With DFT (r2SCAN), we obtain for Al16 Ru7 Zr6 in No. 225 a net magnetization of 0.0 μB per atom. With DFT-PBEsol, we obtain for Hf3 N1 Sc1 in No. 31 a net magnetization of 0.0 μB per atom. With r2SCAN+rVV10, we obtain for beryllium oxide in No. 223 a net magnetization of 0.0 μB per atom. With DFT-PBEsol, we obtain for Al1 Y1 in No. 63 (remark: the magnetic order is undecided) a net magnetization of 0.1 μB per atom. Calculations on Ge3 Hf3 Ti2 in No. 193 with DFT (r2SCAN) yield a net magnetization of 0.0 μB per atom. Calculations on Co47NiGa16 in Fmm2 with DFT (r2SCAN) yield a net magnetization of 1.2 μB per atom. With DFT (r2SCAN), we obtain for Y2Pd3Ga4 in Pbcn a net magnetization of 0.0 μB per atom. Calculations on BaBi2O6 in P-31m with r2SCAN+rVV10 yield a net magnetization of 0.0 μB per atom.